Relaxed structures from a DFT study of Mg substituting for Si at the coincidence interface of Si-terminated CoSi2(111) with two sheets of graphene

They can include metastable forms and reference structures, such as a clean host or a free molecule. Learned potentials proposed many of the starting structures, and made any amorphous part.

A periodic cell (Co32MgSi63), relaxed in r2SCAN+rVV10:
96
Lattice="10.6141 0 0 0 10.6141 0 0 0 10.6141" pbc="T T T"
Si 1.324 1.324 1.325
Si 3.943 1.329 1.327
Mg 6.63 1.328 1.326
Si 9.317 1.329 1.324
Si 1.322 3.988 1.327
Si 3.969 3.984 1.316
Si 6.63 4.017 1.326
Si 9.29 3.983 1.334
Si 1.323 6.63 1.323
Si 3.97 6.636 1.327
Si 6.63 6.63 1.323
Si 9.29 6.636 1.328
Si 1.323 9.284 1.327
Si 3.971 9.277 1.334
Si 6.63 9.256 1.327
Si 9.291 9.277 1.314
Co 0.008 2.662 2.661
Co 5.239 2.717 2.716
Co 2.643 5.312 2.653
Co 7.965 5.319 2.661
Co 5.295 7.947 2.661
Co 0.001 7.956 2.653
Co 2.637 10.605 2.662
Co 8.02 10.55 2.714
Si 1.323 1.329 3.986
Si 3.97 1.314 3.985
Si 6.628 1.329 4.014
Si 9.291 1.332 3.985
Si 1.323 3.982 3.984
Si 3.946 4.013 4.01
Si 6.639 3.984 3.985
Si 9.286 3.985 3.983
Si 1.321 6.637 3.982
Si 3.97 6.63 3.983
Si 6.63 6.636 3.987
Si 9.29 6.63 3.983
Si 1.323 9.279 3.983
Si 3.974 9.287 3.983
Si 6.621 9.277 3.985
Si 9.313 9.261 4.011
Co 2.645 2.653 5.31
Co 7.966 2.662 5.318
Co -0.001 5.31 5.309
Co 5.302 5.311 5.31
Co 2.647 7.956 5.309
Co 7.958 7.956 5.31
Co 0.002 10.613 5.312
Co 5.294 10.604 5.319
Si 1.324 1.324 6.632
Si 3.971 1.33 6.633
Si 6.631 1.323 6.631
Si 9.289 1.329 6.633
Si 1.323 3.983 6.633
Si 3.97 3.983 6.631
Si 6.63 3.989 6.633
Si 9.29 3.982 6.631
Si 1.323 6.63 6.632
Si 3.976 6.635 6.634
Si 6.63 6.63 6.63
Si 9.284 6.636 6.633
Si 1.323 9.288 6.634
Si 3.972 9.278 6.631
Si 6.63 9.283 6.634
Si 9.29 9.278 6.631
Co 5.294 2.662 7.946
Co 7.966 10.604 7.946
Co 0.001 2.654 7.955
Co 2.647 5.309 7.956
Co 7.957 5.311 7.954
Co 0 7.956 7.956
Co 5.303 7.955 7.955
Co 2.646 10.612 7.955
Si 1.323 1.329 9.28
Si 3.97 1.333 9.278
Si 6.631 1.329 9.252
Si 9.291 1.313 9.277
Si 1.323 3.983 9.279
Si 3.974 3.985 9.284
Si 6.621 3.984 9.277
Si 9.312 4.013 9.257
Si 1.324 6.636 9.287
Si 3.971 6.63 9.279
Si 6.63 6.636 9.281
Si 9.289 6.63 9.278
Si 1.324 9.278 9.279
Si 3.948 9.26 9.257
Si 6.639 9.276 9.277
Si 9.287 9.286 9.284
Co 8.02 2.716 10.548
Co 5.242 10.552 10.55
Co 2.636 2.662 10.604
Co 0 5.311 10.611
Co 5.293 5.319 10.603
Co 7.966 7.946 10.603
Co 2.647 7.956 10.612
Co 0.011 10.604 10.603

A periodic cell (C84Co36MgSi71), relaxed in r2SCAN+rVV10 with the first 69 atoms held:
192
Lattice="5.6295 9.7506 0 -11.259 0 0 0 0 20.6422" pbc="T T T"
C -9.938 0.454 15.361
C -2.432 0.453 15.366
C -4.844 0.918 15.366
C -1.091 0.918 15.361
C -7.257 1.382 15.364
C -3.504 1.382 15.369
C -9.669 1.847 15.358
C -5.916 1.847 15.364
C -8.33 2.31 15.364
C -0.823 2.311 15.358
C -3.235 2.775 15.366
C 0.517 2.775 15.361
C -5.648 3.239 15.358
C -1.894 3.239 15.364
C -8.061 3.704 15.366
C -4.308 3.704 15.361
C -6.72 4.168 15.361
C 0.786 4.169 15.366
C -1.627 4.632 15.364
C 2.126 4.632 15.369
C -4.04 5.097 15.358
C -0.287 5.098 15.364
C -6.452 5.561 15.358
C -2.7 5.56 15.364
C -5.112 6.025 15.361
C 2.394 6.025 15.366
C -0.019 6.489 15.358
C 3.735 6.489 15.364
C -2.432 6.954 15.366
C 1.321 6.954 15.361
C -4.844 7.419 15.366
C -1.091 7.419 15.361
C -3.504 7.883 15.369
C 4.002 7.883 15.364
C -5.916 8.348 15.364
C 1.59 8.347 15.358
C -0.823 8.812 15.358
C 2.929 8.811 15.364
C -3.236 9.276 15.366
C 0.517 9.275 15.361
C -1.895 9.74 15.364
C 5.611 9.74 15.358
Si -9.134 0.296 18.769
Si -5.378 0.299 18.769
Si -1.629 0.3 18.769
Si -3.504 3.547 18.769
Si 0.252 3.55 18.769
Si -7.258 3.551 18.769
Si -5.378 6.8 18.769
Si -1.629 6.801 18.769
Si 2.125 6.797 18.769
Co -9.133 2.464 19.424
Co -5.382 2.466 19.424
Co -1.626 2.467 19.424
Co -7.255 5.717 19.424
Co -3.503 5.714 19.424
Co 0.248 5.716 19.424
Co -5.382 8.966 19.424
Co -1.626 8.968 19.424
Co 2.126 8.964 19.424
Si -7.257 1.382 20.189
Si -3.504 1.382 20.186
Si 0.249 1.382 20.189
Si -5.38 4.632 20.189
Si -1.627 4.632 20.189
Si 2.126 4.632 20.186
Si -3.504 7.883 20.186
Si 0.249 7.883 20.189
Si 4.002 7.883 20.189
Si -9.134 2.464 1.066
Si -5.382 2.461 1.063
Si -1.629 2.465 1.067
Si -7.261 5.715 1.063
Si -3.502 5.716 1.063
Si 0.248 5.719 1.069
Si -5.382 8.963 1.067
Si -1.624 8.962 1.069
Si 2.121 8.962 1.069
Co -7.257 1.378 1.847
Co -3.505 1.378 1.846
Co 0.248 1.381 1.85
Co -5.38 4.631 1.83
Co -1.626 4.633 1.846
Co 2.123 4.632 1.845
Co -3.501 7.883 1.845
Co 3.999 7.882 1.848
Co 0.249 7.881 1.855
Si -9.135 0.298 2.578
Si -5.381 0.296 2.589
Si -1.627 0.298 2.58
Si -7.256 3.549 2.56
Si -3.506 3.548 2.561
Si 0.248 3.546 2.577
Si -5.38 6.797 2.561
Si -1.628 6.798 2.589
Si 2.124 6.797 2.589
Si -7.265 1.365 4.147
Si -3.516 1.365 4.147
Si 0.238 1.37 4.149
Si -5.391 4.622 4.12
Si -1.635 4.626 4.145
Si 2.11 4.626 4.145
Si -3.508 7.873 4.145
Si 3.985 7.872 4.147
Si 0.238 7.871 4.16
Co -9.139 0.285 4.885
Co -5.391 0.291 4.903
Co -1.643 0.284 4.887
Co -7.271 3.537 4.852
Co -3.512 3.537 4.854
Co 0.237 3.544 4.884
Co -5.391 6.792 4.853
Co -1.642 6.786 4.902
Co 2.119 6.786 4.903
Si -9.14 2.458 5.643
Si -5.391 2.473 5.626
Si -1.643 2.457 5.644
Si -7.251 5.696 5.626
Si -3.529 5.697 5.627
Si -5.39 8.95 5.644
Si 0.239 5.709 5.665
Si -1.634 8.953 5.666
Si 2.112 8.953 5.667
Si -9.141 0.284 7.189
Si -5.393 0.315 7.207
Si -1.644 0.284 7.191
Si -7.291 3.524 7.158
Si -3.496 3.525 7.159
Si 0.236 3.542 7.189
Si -5.392 6.812 7.159
Si -1.664 6.772 7.206
Si 2.14 6.773 7.207
Co -9.163 2.443 7.923
Co -1.623 2.443 7.924
Co -5.394 2.508 7.898
Co -7.22 5.675 7.898
Co -3.563 5.676 7.899
Co 0.238 5.706 7.95
Co -5.392 8.973 7.925
Co -1.637 8.951 7.95
Co 2.11 8.952 7.951
Si -7.256 1.387 8.575
Si -3.532 1.388 8.57
Si 0.236 1.369 8.593
Si -1.662 4.624 8.575
Si 2.137 4.624 8.568
Si -3.524 7.848 8.569
Si 3.998 7.849 8.576
Si 0.236 7.87 8.585
Mg -5.389 4.619 9.449
C -6.237 0.404 12.009
C -2.484 0.406 12.014
C -8.651 0.87 12.012
C -4.896 0.867 12.01
C -7.311 1.332 12.005
C 0.197 1.334 12.021
C -9.722 1.798 12.018
C -2.214 1.798 12.015
C -4.627 2.259 12.005
C -0.875 2.263 12.019
C -7.044 2.725 12.003
C -3.287 2.726 12.008
C -5.702 3.184 11.994
C 1.804 3.191 12.014
C -8.116 3.655 12.008
C -0.606 3.655 12.012
C -3.016 4.119 12.001
C 0.733 4.12 12.013
C -5.433 4.584 11.98
C -1.677 4.585 12.004
C -7.85 5.049 12.005
C -4.085 5.052 11.992
C -6.511 5.518 11.994
C 0.999 5.513 12.013
C -1.411 5.979 12.008
C 2.338 5.979 12.009
C -3.821 6.446 12.004
C -0.072 6.442 12.016
C -6.238 6.91 12.003
C -2.482 6.908 12.009
C -4.897 7.373 12.008
C 2.608 7.371 12.008
C 0.197 7.835 12.017
C 3.948 7.837 12.005
C -2.215 8.301 12.014
C 1.537 8.299 12.016
C -4.629 8.765 12.014
C -0.876 8.764 12.016
C -3.289 9.228 12.013
C 4.218 9.229 12.013
C 1.806 9.691 12.014
C 5.558 9.692 12.019

A periodic cell (C84Co36MgSi71), relaxed in r2SCAN+rVV10 with the first 69 atoms held:
192
Lattice="5.6295 9.7506 0 -11.259 0 0 0 0 20.6422" pbc="T T T"
C -9.938 0.454 15.361
C -2.432 0.453 15.366
C -4.844 0.918 15.366
C -1.091 0.918 15.361
C -7.257 1.382 15.364
C -3.504 1.382 15.369
C -9.669 1.847 15.358
C -5.916 1.847 15.364
C -8.33 2.31 15.364
C -0.823 2.311 15.358
C -3.235 2.775 15.366
C 0.517 2.775 15.361
C -5.648 3.239 15.358
C -1.894 3.239 15.364
C -8.061 3.704 15.366
C -4.308 3.704 15.361
C -6.72 4.168 15.361
C 0.786 4.169 15.366
C -1.627 4.632 15.364
C 2.126 4.632 15.369
C -4.04 5.097 15.358
C -0.287 5.098 15.364
C -6.452 5.561 15.358
C -2.7 5.56 15.364
C -5.112 6.025 15.361
C 2.394 6.025 15.366
C -0.019 6.489 15.358
C 3.735 6.489 15.364
C -2.432 6.954 15.366
C 1.321 6.954 15.361
C -4.844 7.419 15.366
C -1.091 7.419 15.361
C -3.504 7.883 15.369
C 4.002 7.883 15.364
C -5.916 8.348 15.364
C 1.59 8.347 15.358
C -0.823 8.812 15.358
C 2.929 8.811 15.364
C -3.236 9.276 15.366
C 0.517 9.275 15.361
C -1.895 9.74 15.364
C 5.611 9.74 15.358
Si -9.134 0.296 18.769
Si -5.378 0.299 18.769
Si -1.629 0.3 18.769
Si -3.504 3.547 18.769
Si 0.252 3.55 18.769
Si -7.258 3.551 18.769
Si -5.378 6.8 18.769
Si -1.629 6.801 18.769
Si 2.125 6.797 18.769
Co -9.133 2.464 19.424
Co -5.382 2.466 19.424
Co -1.626 2.467 19.424
Co -7.255 5.717 19.424
Co -3.503 5.714 19.424
Co 0.248 5.716 19.424
Co -5.382 8.966 19.424
Co -1.626 8.968 19.424
Co 2.126 8.964 19.424
Si -7.257 1.382 20.189
Si -3.504 1.382 20.186
Si 0.249 1.382 20.189
Si -5.38 4.632 20.189
Si -1.627 4.632 20.189
Si 2.126 4.632 20.186
Si -3.504 7.883 20.186
Si 0.249 7.883 20.189
Si 4.002 7.883 20.189
Si -9.135 2.464 1.067
Si -5.381 2.464 1.066
Si -1.628 2.461 1.062
Si -7.257 5.719 1.069
Si -3.508 5.715 1.063
Si 0.251 5.716 1.063
Si -5.386 8.962 1.069
Si -1.628 8.964 1.067
Si 2.129 8.962 1.069
Co -3.504 1.378 1.845
Co 0.248 1.378 1.848
Co -5.383 4.632 1.847
Co -1.627 4.632 1.83
Co 2.127 4.633 1.844
Co -3.507 7.882 1.845
Co 0.252 7.883 1.847
Co -7.258 1.381 1.85
Co 4.002 7.881 1.855
Si -9.133 0.297 2.579
Si -5.382 0.299 2.578
Si -1.628 0.296 2.589
Si -7.258 3.546 2.577
Si -3.503 3.548 2.559
Si 0.248 3.549 2.56
Si -5.381 6.798 2.589
Si -1.628 6.797 2.56
Si 2.125 6.797 2.588
Si -7.268 1.371 4.148
Si -3.512 1.365 4.145
Si 0.237 1.365 4.148
Si -5.396 4.627 4.146
Si -1.637 4.623 4.12
Si 2.119 4.627 4.144
Si -3.521 7.873 4.145
Si 0.245 7.874 4.146
Si 3.992 7.871 4.159
Co -9.149 0.284 4.886
Co -5.386 0.286 4.885
Co -1.638 0.291 4.903
Co -7.269 3.544 4.884
Co -3.517 3.536 4.85
Co 0.241 3.537 4.852
Co -5.388 6.786 4.903
Co -1.638 6.792 4.852
Co 2.112 6.787 4.902
Si -9.149 2.458 5.643
Si -5.387 2.459 5.642
Si -1.638 2.473 5.624
Si -3.498 5.696 5.624
Si 0.224 5.697 5.625
Si -1.636 8.95 5.643
Si -7.267 5.709 5.665
Si -5.394 8.953 5.667
Si 2.119 8.954 5.666
Si -9.15 0.284 7.191
Si -5.388 0.285 7.189
Si -1.639 0.313 7.207
Si -7.269 3.542 7.189
Si -3.538 3.524 7.156
Si 0.258 3.526 7.158
Si -5.368 6.774 7.207
Si -1.639 6.812 7.158
Si 2.091 6.774 7.206
Co -9.129 2.443 7.924
Co -5.41 2.444 7.923
Co -1.64 2.507 7.895
Co -3.468 5.676 7.895
Co 0.191 5.677 7.897
Co -1.639 8.974 7.924
Co -7.269 5.706 7.95
Co -5.395 8.952 7.952
Co 2.116 8.952 7.951
Si -7.27 1.37 8.599
Si -3.502 1.389 8.569
Si 0.222 1.388 8.57
Si -5.368 4.624 8.568
Si 2.09 4.624 8.569
Si -3.507 7.848 8.57
Si 0.229 7.849 8.569
Si 3.989 7.87 8.592
Mg -1.638 4.619 9.448
C -6.249 0.411 12.011
C -2.496 0.41 12.015
C -8.662 0.876 12.01
C -4.909 0.874 12.012
C -7.321 1.34 12.007
C 0.186 1.337 12.018
C -9.733 1.804 12.014
C -2.228 1.802 12.013
C -4.643 2.267 12.011
C -0.887 2.263 12.012
C -7.052 2.733 12.011
C -3.303 2.728 12.005
C -5.713 3.196 12.015
C 1.796 3.196 12.011
C -8.124 3.662 12.013
C -0.613 3.656 11.99
C -3.04 4.123 11.99
C 0.726 4.126 12.005
C -5.447 4.59 12.018
C -1.692 4.59 11.974
C -7.857 5.055 12.017
C -4.109 5.056 12.011
C -6.518 5.519 12.021
C 0.991 5.52 12.013
C -1.422 5.991 11.991
C 2.331 5.984 12.016
C -3.838 6.448 12.012
C -0.08 6.45 12.012
C -6.249 6.911 12.015
C -2.499 6.916 12.005
C -4.91 7.376 12.015
C 2.597 7.377 12.015
C 0.186 7.843 12.019
C 3.938 7.84 12.012
C -2.228 8.308 12.011
C 1.526 8.305 12.02
C -4.641 8.769 12.016
C -0.888 8.77 12.015
C -3.301 9.234 12.012
C 4.207 9.233 12.015
C 1.794 9.697 12.016
C 5.546 9.696 12.02

A periodic cell (C84Co36MgSi71), relaxed in r2SCAN+rVV10 with the first 69 atoms held:
192
Lattice="5.6295 9.7506 0 -11.259 0 0 0 0 20.6422" pbc="T T T"
C -9.938 0.454 15.361
C -2.432 0.453 15.366
C -4.844 0.918 15.366
C -1.091 0.918 15.361
C -7.257 1.382 15.364
C -3.504 1.382 15.369
C -9.669 1.847 15.358
C -5.916 1.847 15.364
C -8.33 2.31 15.364
C -0.823 2.311 15.358
C -3.235 2.775 15.366
C 0.517 2.775 15.361
C -5.648 3.239 15.358
C -1.894 3.239 15.364
C -8.061 3.704 15.366
C -4.308 3.704 15.361
C -6.72 4.168 15.361
C 0.786 4.169 15.366
C -1.627 4.632 15.364
C 2.126 4.632 15.369
C -4.04 5.097 15.358
C -0.287 5.098 15.364
C -6.452 5.561 15.358
C -2.7 5.56 15.364
C -5.112 6.025 15.361
C 2.394 6.025 15.366
C -0.019 6.489 15.358
C 3.735 6.489 15.364
C -2.432 6.954 15.366
C 1.321 6.954 15.361
C -4.844 7.419 15.366
C -1.091 7.419 15.361
C -3.504 7.883 15.369
C 4.002 7.883 15.364
C -5.916 8.348 15.364
C 1.59 8.347 15.358
C -0.823 8.812 15.358
C 2.929 8.811 15.364
C -3.236 9.276 15.366
C 0.517 9.275 15.361
C -1.895 9.74 15.364
C 5.611 9.74 15.358
Si -9.134 0.296 18.769
Si -5.378 0.299 18.769
Si -1.629 0.3 18.769
Si -3.504 3.547 18.769
Si 0.252 3.55 18.769
Si -7.258 3.551 18.769
Si -5.378 6.8 18.769
Si -1.629 6.801 18.769
Si 2.125 6.797 18.769
Co -9.133 2.464 19.424
Co -5.382 2.466 19.424
Co -1.626 2.467 19.424
Co -7.255 5.717 19.424
Co -3.503 5.714 19.424
Co 0.248 5.716 19.424
Co -5.382 8.966 19.424
Co -1.626 8.968 19.424
Co 2.126 8.964 19.424
Si -7.257 1.382 20.189
Si -3.504 1.382 20.186
Si 0.249 1.382 20.189
Si -5.38 4.632 20.189
Si -1.627 4.632 20.189
Si 2.126 4.632 20.186
Si -3.504 7.883 20.186
Si 0.249 7.883 20.189
Si 4.002 7.883 20.189
Si -9.134 2.463 1.068
Si -5.377 2.461 1.069
Si -1.632 2.462 1.069
Si -7.257 5.715 1.067
Si -3.504 5.711 1.063
Si 0.247 5.715 1.067
Si -5.385 8.966 1.063
Si -1.625 8.967 1.063
Si 2.125 8.969 1.069
Co -7.254 1.382 1.848
Co 0.246 1.381 1.848
Co -5.38 4.628 1.847
Co -1.628 4.628 1.849
Co 2.125 4.631 1.848
Co -3.504 7.882 1.829
Co 0.251 7.883 1.847
Co 3.999 7.883 1.848
Co -3.504 1.381 1.854
Si -9.134 0.296 2.562
Si -5.38 0.297 2.59
Si -1.629 0.298 2.591
Si -7.259 3.549 2.578
Si -3.505 3.546 2.591
Si 0.25 3.548 2.58
Si -5.379 6.799 2.561
Si -1.629 6.799 2.562
Si 2.124 6.796 2.577
Si -7.261 1.373 4.147
Si 0.233 1.372 4.148
Si -5.388 4.615 4.147
Si -1.64 4.616 4.149
Si 2.115 4.621 4.147
Si -3.514 7.873 4.12
Si 0.242 7.877 4.146
Si 3.987 7.877 4.147
Si -3.514 1.371 4.16
Co -9.143 0.291 4.854
Co -5.395 0.286 4.904
Co -1.633 0.285 4.906
Co -7.262 3.535 4.886
Co -3.514 3.543 4.906
Co 0.234 3.535 4.887
Co -5.393 6.788 4.852
Co -1.636 6.787 4.854
Co 2.114 6.794 4.885
Si -9.143 2.45 5.643
Si -7.263 5.709 5.642
Si -3.514 5.724 5.63
Si 0.234 5.708 5.643
Si -5.374 8.946 5.631
Si -1.653 8.947 5.63
Si -5.386 2.453 5.668
Si -1.641 2.453 5.669
Si 2.115 8.96 5.667
Si -9.143 0.313 7.158
Si -5.421 0.271 7.209
Si -1.608 0.269 7.211
Si -7.264 3.534 7.19
Si 0.233 3.535 7.191
Si -3.514 3.571 7.211
Si -5.415 6.775 7.157
Si -1.617 6.774 7.158
Si 2.114 6.792 7.189
Co -9.145 2.473 7.923
Co -7.286 5.694 7.922
Co 0.253 5.694 7.924
Co -3.517 5.771 7.905
Co -5.332 8.92 7.907
Co -1.695 8.921 7.906
Co -5.389 2.452 7.952
Co -1.641 2.451 7.952
Co 2.114 8.957 7.95
Si -7.277 1.347 8.577
Si 0.247 1.348 8.572
Si -3.516 1.37 8.58
Si -5.378 4.639 8.57
Si -1.656 4.639 8.578
Si 2.113 4.62 8.591
Si 0.214 7.875 8.569
Si 4.014 7.875 8.576
Mg -3.507 7.872 9.51
C -6.248 0.422 12.003
C -2.498 0.422 12.01
C -8.663 0.892 11.994
C -4.909 0.886 12.009
C -7.322 1.352 11.997
C 0.182 1.351 12.01
C -9.735 1.816 12.006
C -2.229 1.814 12.011
C -4.642 2.279 12.011
C -0.89 2.279 12.014
C -7.054 2.744 12.007
C -3.301 2.742 12.009
C -5.714 3.206 12.013
C 1.792 3.208 12.009
C -8.127 3.671 12.008
C -0.619 3.67 12.007
C -3.033 4.134 12.003
C 0.72 4.136 12.008
C -5.446 4.598 12.011
C -1.692 4.598 11.998
C -7.859 5.065 12.01
C -4.106 5.059 12.003
C -6.52 5.528 12.008
C 0.988 5.528 12.009
C -1.42 5.99 11.995
C 2.329 5.993 12.008
C -3.838 6.453 11.988
C -0.082 6.457 12.007
C -6.255 6.919 11.997
C -2.493 6.919 11.985
C -4.914 7.384 11.987
C 2.595 7.386 12.007
C 0.186 7.851 12.009
C 3.935 7.85 11.999
C -2.225 8.317 11.985
C 1.525 8.315 12.012
C -4.646 8.781 11.988
C -0.883 8.782 12.002
C -3.301 9.248 11.984
C 4.203 9.244 12.004
C 1.792 9.707 12.011
C 5.54 9.711 12.004

A periodic cell (C84Co36MgSi71), relaxed in r2SCAN+rVV10 with the first 69 atoms held:
192
Lattice="5.6295 9.7506 0 -11.259 0 0 0 0 20.6422" pbc="T T T"
C -9.938 0.454 15.361
C -2.432 0.453 15.366
C -4.844 0.918 15.366
C -1.091 0.918 15.361
C -7.257 1.382 15.364
C -3.504 1.382 15.369
C -9.669 1.847 15.358
C -5.916 1.847 15.364
C -8.33 2.31 15.364
C -0.823 2.311 15.358
C -3.235 2.775 15.366
C 0.517 2.775 15.361
C -5.648 3.239 15.358
C -1.894 3.239 15.364
C -8.061 3.704 15.366
C -4.308 3.704 15.361
C -6.72 4.168 15.361
C 0.786 4.169 15.366
C -1.627 4.632 15.364
C 2.126 4.632 15.369
C -4.04 5.097 15.358
C -0.287 5.098 15.364
C -6.452 5.561 15.358
C -2.7 5.56 15.364
C -5.112 6.025 15.361
C 2.394 6.025 15.366
C -0.019 6.489 15.358
C 3.735 6.489 15.364
C -2.432 6.954 15.366
C 1.321 6.954 15.361
C -4.844 7.419 15.366
C -1.091 7.419 15.361
C -3.504 7.883 15.369
C 4.002 7.883 15.364
C -5.916 8.348 15.364
C 1.59 8.347 15.358
C -0.823 8.812 15.358
C 2.929 8.811 15.364
C -3.236 9.276 15.366
C 0.517 9.275 15.361
C -1.895 9.74 15.364
C 5.611 9.74 15.358
Si -9.134 0.296 18.769
Si -5.378 0.299 18.769
Si -1.629 0.3 18.769
Si -3.504 3.547 18.769
Si 0.252 3.55 18.769
Si -7.258 3.551 18.769
Si -5.378 6.8 18.769
Si -1.629 6.801 18.769
Si 2.125 6.797 18.769
Co -9.133 2.464 19.424
Co -5.382 2.466 19.424
Co -1.626 2.467 19.424
Co -7.255 5.717 19.424
Co -3.503 5.714 19.424
Co 0.248 5.716 19.424
Co -5.382 8.966 19.424
Co -1.626 8.968 19.424
Co 2.126 8.964 19.424
Si -7.257 1.382 20.189
Si -3.504 1.382 20.186
Si 0.249 1.382 20.189
Si -5.38 4.632 20.189
Si -1.627 4.632 20.189
Si 2.126 4.632 20.186
Si -3.504 7.883 20.186
Si 0.249 7.883 20.189
Si 4.002 7.883 20.189
Si -9.135 2.461 1.062
Si -5.371 2.47 1.065
Si -1.64 2.47 1.066
Si -7.237 5.702 1.067
Si -3.505 5.701 1.066
Si 0.226 5.701 1.068
Si -5.38 8.965 1.062
Si -1.63 8.966 1.062
Si 2.124 8.988 1.067
Co -7.254 1.383 1.836
Co 0.244 1.382 1.836
Co 2.125 4.627 1.823
Co -3.505 7.877 1.835
Co 0.245 7.882 1.826
Co 4.005 7.883 1.826
Co -3.505 1.407 1.876
Co -5.357 4.616 1.879
Co -1.654 4.616 1.881
Si 2.124 6.796 2.527
Si -9.134 0.297 2.561
Si -5.381 0.298 2.567
Si -1.63 0.299 2.567
Si -7.256 3.547 2.567
Si 0.247 3.547 2.566
Si -5.379 6.796 2.566
Si -1.631 6.795 2.566
Si -3.508 3.544 2.728
Si -7.269 1.37 4.136
Si 0.239 1.369 4.136
Si 2.114 4.618 4.117
Si -3.515 7.871 4.135
Si 0.237 7.872 4.119
Si 3.992 7.871 4.119
Si -3.515 1.39 4.174
Si -5.375 4.61 4.175
Si -1.654 4.611 4.178
Co 2.114 6.786 4.808
Co -9.145 0.286 4.858
Co -5.402 0.278 4.864
Co -1.629 0.276 4.865
Co -7.283 3.532 4.864
Co 0.252 3.532 4.864
Co -5.395 6.8 4.864
Co -1.634 6.802 4.864
Co -3.514 3.537 5.101
Si -9.145 2.44 5.642
Si -5.425 2.435 5.643
Si -1.604 2.433 5.643
Si -7.275 5.708 5.607
Si -3.514 5.743 5.64
Si 0.246 5.707 5.607
Si 2.114 8.944 5.607
Si -5.381 8.96 5.642
Si -1.649 8.96 5.641
Si -9.146 0.284 7.145
Si 2.114 6.784 7.09
Si -5.396 0.292 7.161
Si -1.636 0.29 7.161
Si -7.266 3.527 7.161
Si 0.232 3.528 7.16
Si -5.385 6.784 7.159
Si -1.648 6.783 7.16
Co -9.147 2.435 7.928
Co -5.286 2.513 7.907
Co -1.748 2.512 7.906
Co -3.516 5.573 7.901
Co -7.309 5.724 7.886
Co 0.276 5.723 7.886
Co 2.113 8.905 7.886
Co -5.379 8.957 7.929
Co -1.653 8.958 7.928
Si -3.516 1.234 8.51
Si -7.184 1.416 8.543
Si 0.15 1.416 8.539
Si 2.113 4.615 8.538
Si -5.507 4.684 8.509
Si -1.525 4.683 8.517
Si -3.516 7.765 8.537
Si 0.234 7.868 8.537
Si 3.99 7.869 8.543
Mg -3.522 3.533 9.751
C -6.215 0.419 12.027
C -2.459 0.418 12.037
C -8.627 0.886 12.016
C -4.876 0.881 12.042
C -7.287 1.349 12.023
C 0.222 1.349 12.032
C -9.698 1.815 12.024
C -7.021 2.742 12.039
C 1.829 3.207 12.023
C -8.092 3.672 12.028
C -0.581 3.672 12.045
C 0.758 4.137 12.026
C -7.824 5.065 12.027
C -6.486 5.531 12.042
C 1.024 5.529 12.02
C -1.386 5.997 12.036
C 2.364 5.994 12.014
C -3.802 6.462 12.045
C -0.047 6.458 12.024
C -6.215 6.922 12.025
C -2.461 6.924 12.033
C -4.875 7.388 12.028
C 2.632 7.386 12.01
C 3.973 7.85 12.011
C 0.22 7.851 12.019
C -2.193 8.316 12.02
C 1.561 8.314 12.018
C -4.606 8.78 12.019
C -0.853 8.778 12.021
C -3.266 9.244 12.016
C 4.243 9.242 12.021
C 1.829 9.706 12.032
C 5.581 9.707 12.026
C -2.187 1.809 12.06
C -4.612 2.274 12.072
C -0.849 2.278 12.051
C -3.264 2.737 12.081
C -5.683 3.207 12.072
C -2.995 4.141 12.079
C -5.415 4.602 12.073
C -1.649 4.604 12.054
C -4.074 5.071 12.075
